{"formula": "Rb2NaNbO4", "sg": "I-42m", "xc": "vdW-DF2", "ΔEf [eV per atom]": -2.48}